| Formula | Symmetry | Theory | Result |
|---|---|---|---|
| CrRhPt2 | P4/mmm | r2SCAN | interband contribution to ε_2 at 0.5 eV 54; interband contribution to ε_2 at 0.75 eV 44; interband contribution to ε_2 at 1 eV 39; interband contribution to ε_2 at 1.25 eV 36; interband contribution to ε_2 at 1.5 eV 33; interband contribution to ε_2 at 2 eV 27 |
| Pd3PtCu12 | P4/mmm | r2SCAN | interband contribution to ε_2 at 3 eV 10; interband contribution to ε_2 at 5 eV 5.2 |
| Ba2NiPtN | P4/mmm, No. 123 | r2SCAN | C11 120 GPa; C12 39.4 GPa; C13 30.1 GPa; C33 220 GPa; C44 16.7 GPa; C66 28.8 GPa |
| ScAsO4·H2O | P-1, No. 2 | r2SCAN | mean atomic volume 11.2 Å³ per atom |